Simulation summary

According to PBEsol, rhombohedral Li2KInCl6 (space group R-3, No. 148) has a calculated E_g^dir of 4.006 eV.
At the r2SCAN+D3(BJ) level, rhombohedral Pt3S5O (space group R3, No. 146) shows a hole effective mass (harmonic mean over directions) of 0.845 m0, a highest Γ-point phonon frequency of the simulation cell of 430.4 cm⁻¹ and an alloy formation enthalpy from the P-3m1 parent compounds PtO2 and PtS2 of 33.84 meV per atom.
At the LDA level, chalcopyrite MgGeP2 (-1% biaxial strain in the (100) plane) shows an E_strained − E_unstrained of 1.372 meV per atom and an average of the two in-plane principal stresses (tension taken as positive) of -1.007 GPa.
At the MS2 level, tetragonal ZrAu (space group P4/nmm, No. 129) shows an electronic DOS in a window of about ±0.2 eV centered on the Fermi energy of 0.529 states/eV per atom and a mean magnitude of the group velocity on the Fermi surface of 4.977 10⁵ m/s.
At the PET-OMat-S (machine-learned potential) level, tetragonal V3ZnCu (space group I4mm, No. 107) shows an elastic constant C44 of 48.83 GPa, a Poisson's ratio ν_H in the Hill approximation of 0.335, a v_L (polycrystal) of 5.600 km s⁻¹, a speed of sound (shear waves, polycrystal) of 2.788 km s⁻¹ and a Debye characteristic temperature from elastic data of 392.5 K.
According to r2SCAN+D3(BJ)-ATM, tetragonal AuPd2In (space group I4/mmm, No. 139) has a V/N of 16.5 Å³/atom.
At the PBEsol level, tetragonal MnCo2Pt (space group P4/mmm, No. 123) shows an electronic DOS in a window of about ±0.2 eV centered on the Fermi energy of 1.576 states/eV per atom, a mean magnitude of the group velocity on the Fermi surface of 2.526 10⁵ m/s, a spin polarisation near the Fermi level of 57.55 %, a G_VRH of 141.0 GPa, a Young's modulus (Voigt–Reuss–Hill average) of 346.3 GPa and an elastic constant C11 of 393.7 GPa.
According to TM, tetragonal GaAl6BN8 (space group P-4m2, No. 115) has a V/N of 9.9 Å³/atom.
According to sX-LDA, monoclinic K2CaHfS4 (space group P2/m, No. 10) has a calculated E_g^dir of 1.636 eV and a hole effective mass (harmonic mean over directions) of 0.524 m0.
According to optPBE-vdW, trigonal Co2Zn2Ge (space group P-3m1, No. 164) has a min. optical phonon freq. at Γ (imag. as negative) of 112.2 cm⁻¹.
At the DD-RSH-CAM level, monoclinic Sr6Bi3IBr2 (space group C2/m, No. 12) (+3% biaxial strain in the (001) plane) shows a calculated E_g^dir of 1.691 eV.
At the PBEsol level, monoclinic Na4GaICl4 (space group C2/m, No. 12) shows a ΔH_f of -1.50 eV/atom.